Pd4Ag4Ge (I4/mmm) | optB88-vdW | theoretical band gap 0.00 eV